Calculated properties

## amorphous In-Ga-Zn oxide (In:Ga:Zn = 3:1:1), O atom (bonded to 3 In and 1 Zn; 3.39 Å from the defect) at interstitial H (charge -1; as H on metal; nearest metals Zn at 1.6 Å, In at 2.0 Å, In at 2.7 Å, Ga at 3.1 Å and In at 3.4 Å)
LAK on r2SCAN geometries results
remark: such values missed their lab check; a learned potential made the glass; usually not the lowest form at this charge; the sign means little, as η is near 1
¹⁷O quadrupole coupling C_Q (eQV_zz/h): 1.27 MHz

## amorphous In-Ga-Zn-O (In:Ga:Zn = 1:4:1), O atom (bonded to 1 In and 2 Ga; 2.83 Å from the defect) at an O vacancy holding one H (charge +1; as H on metal; the missing O was bonded to 1 In and 3 Ga; nearest metals Ga at 1.9 Å, Ga at 2.1 Å, Ga at 2.5 Å, In at 2.5 Å and Ga at 3.2 Å)
LAK on r2SCAN geometries results
remark: such values missed their lab check; a learned potential made the glass
¹⁷O quadrupole coupling C_Q (eQV_zz/h): 5.23 MHz

## amorphous In-Zn oxide (In:Zn = 1:2), O atom (bonded to 4 Zn; 2.81 Å from the defect) at an O vacancy (charge +2; the missing O was bonded to 2 In and 2 Zn; nearest metals Zn at 2.3 Å, Zn at 2.3 Å, In at 2.7 Å, In at 3.0 Å and Zn at 3.0 Å)
HSE06 on r2SCAN geometries results
remark: such values missed their lab check; a learned potential made the glass
¹⁷O quadrupole coupling C_Q (eQV_zz/h): 3.09 MHz

## amorphous indium-gallium oxide (1:2 In:Ga), O atom (bonded to 1 In and 2 Ga; 2.43 Å from the defect) at an O vacancy holding two H (charge +2; as one H on metal and a hydroxyl; the missing O was bonded to 3 Ga; nearest metals Ga at 1.8 Å, Ga at 2.3 Å, Ga at 2.7 Å, Ga at 3.0 Å and Ga at 3.0 Å)
HSE06 on r2SCAN geometries results
remark: such values missed their lab check; a learned potential made the glass
¹⁷O quadrupole coupling C_Q (eQV_zz/h): 6.15 MHz

## amorphous In-Ga-Zn-O (In:Ga:Zn = 10:1:1), O atom (bonded to 4 In; 3.04 Å from the defect) at an O vacancy holding one H (charge -1; as H on metal; the missing O was bonded to 3 In; nearest metals In at 1.8 Å, In at 2.2 Å, In at 2.2 Å, In at 2.9 Å and In at 3.6 Å)
r²SCAN results
remark: such values missed their lab check; a learned potential made the glass; it may ionize in a larger cell; metals trap two of the electrons, and in HSE06 such forms are almost never as stable as charge +1
¹⁷O quadrupole coupling C_Q (eQV_zz/h): -2.87 MHz
EFG asymmetry parameter η: 0.84

## amorphous gallium-zinc oxide (5:1 Ga:Zn), O atom (bonded to 3 Ga; 1.68 Å from the defect) at interstitial H (charge +1; as a hydroxyl; nearest metals Ga at 2.3 Å, Ga at 2.4 Å, Ga at 2.7 Å, Ga at 2.9 Å and Ga at 3.0 Å)
r²SCAN results
remark: such values missed their lab check; a learned potential made the glass
¹⁷O quadrupole coupling C_Q (eQV_zz/h): 3.80 MHz
EFG asymmetry parameter η: 0.81

## Ga₂O₃ (amorphous), O atom (bonded to 3 Ga; 3.49 Å from the defect) at interstitial H (charge -1; as H on metal; nearest metals Ga at 1.6 Å, Ga at 2.3 Å, Ga at 3.0 Å, Ga at 3.1 Å and Ga at 3.2 Å)
LAK on r2SCAN geometries results
remark: such values missed their lab check; a learned potential made the glass; usually not the lowest form at this charge
¹⁷O quadrupole coupling C_Q (eQV_zz/h): 2.21 MHz

## amorphous In-Ga-Zn-O (In:Ga:Zn = 4:1:1), O atom (bonded to 2 In and 1 Ga at 1.84 to 2.10 Å), defect-free, quenched sample 5
HSE06 on r2SCAN geometries results
remark: such values missed their lab check; a learned potential made the glass
¹⁷O quadrupole coupling C_Q (eQV_zz/h): 6.27 MHz

## amorphous In-Ga-Zn-O (In:Ga:Zn = 1:1:4), O atom (bonded to 1 In, 1 Ga and 1 Zn; 2.69 Å from the defect) at an O vacancy holding two H (charge +2; as one H on metal and a hydroxyl; the missing O was bonded to 2 In and 2 Zn; nearest metals In at 1.9 Å, Zn at 2.1 Å, Zn at 2.2 Å, Ga at 3.1 Å and In at 3.2 Å)
LAK on r2SCAN geometries results
remark: such values missed their lab check; a learned potential made the glass
¹⁷O quadrupole coupling C_Q (eQV_zz/h): -2.80 MHz

## amorphous gallium-zinc oxide (1:1 Ga:Zn), O atom (neighbours Ga at 1.86 Å (which has 4 O), Ga at 1.88 Å (4 O), Zn at 2.04 Å (4 O); 3.5 Å from the defect) at an O vacancy (charge 0; the missing O was bonded to 2 Ga and 1 Zn; nearest metals Ga at 1.2 Å, Ga at 1.7 Å, Zn at 2.7 Å, Ga at 3.1 Å and Zn at 3.3 Å)
HSE06 on r2SCAN geometries results
remark: such values missed their lab check; a learned potential made the glass
¹⁷O quadrupole coupling C_Q (eQV_zz/h): 4.18 MHz
EFG asymmetry parameter η: 0.31

## amorphous In-Ga-Zn-O (In:Ga:Zn = 2:3:1), O atom (bonded to 3 Ga at 1.86 to 1.90 Å), defect-free, quenched sample 8
HSE06 on r2SCAN geometries results
remark: such values missed their lab check; a learned potential made the glass
¹⁷O quadrupole coupling C_Q (eQV_zz/h): 6.15 MHz

## amorphous indium-gallium oxide (1:1 In:Ga), O atom (bonded to 3 In; 3.36 Å from the defect) at an O vacancy holding one H (charge +1; as H on metal; the missing O was bonded to 3 In and 1 Ga; nearest metals Ga at 1.9 Å, In at 2.3 Å, In at 2.6 Å, In at 2.7 Å and Ga at 3.6 Å)
LAK on r2SCAN geometries results
remark: such values missed their lab check; a learned potential made the glass
¹⁷O quadrupole coupling C_Q (eQV_zz/h): 3.99 MHz

## amorphous indium-zinc oxide (1:1 In:Zn), O atom (bonded to 4 In; 2.95 Å from the defect) at an O vacancy holding two H (charge 0; as two H on metals; the missing O was bonded to 2 In and 2 Zn; nearest metals Zn at 2.0 Å, In at 2.1 Å, Zn at 2.5 Å, In at 2.7 Å and In at 3.4 Å)
r²SCAN results
remark: such values missed their lab check; a learned potential made the glass; the structure isn't a minimum in HSE06
¹⁷O quadrupole coupling C_Q (eQV_zz/h): -1.82 MHz
EFG asymmetry parameter η: 0.49

## amorphous In-Ga-Zn oxide (In:Ga:Zn = 1:3:6), O atom (bonded to 1 Ga and 3 Zn; 3.09 Å from the defect) (the higher in coupling of 2 such) at an O vacancy (charge 0; the missing O was bonded to 1 Ga and 3 Zn; nearest metals Zn at 1.4 Å, Ga at 1.6 Å, Zn at 2.4 Å, Zn at 2.6 Å and Zn at 3.3 Å)
HSE06 on r2SCAN geometries results
remark: such values missed their lab check; a learned potential made the glass; includes a lasting rearrangement of the glass
¹⁷O quadrupole coupling C_Q (eQV_zz/h): 3.05 MHz

## amorphous gallium-zinc oxide (1:5 Ga:Zn), O atom (bonded to 4 Zn; 3.14 Å from the defect) at an O vacancy (charge 0; the missing O was bonded to 1 Ga and 3 Zn; nearest metals Ga at 1.5 Å, Zn at 1.6 Å, Zn at 2.7 Å, Zn at 2.8 Å and Zn at 3.1 Å)
HSE06 on r2SCAN geometries results
remark: such values missed their lab check; a learned potential made the glass
¹⁷O quadrupole coupling C_Q (eQV_zz/h): -1.60 MHz

## amorphous Ga-Zn oxide (Ga:Zn = 2:1), O atom (bonded to 2 Ga and 1 Zn; 3.57 Å from the defect) at interstitial H (charge +1; as a hydroxyl; nearest metals Zn at 2.4 Å, Zn at 2.5 Å, Ga at 2.6 Å, Zn at 2.7 Å and Ga at 3.0 Å)
HSE06 on r2SCAN geometries results
remark: such values missed their lab check; a learned potential made the glass; includes a lasting rearrangement of the glass; the sign means little, as η is near 1
¹⁷O quadrupole coupling C_Q (eQV_zz/h): -5.45 MHz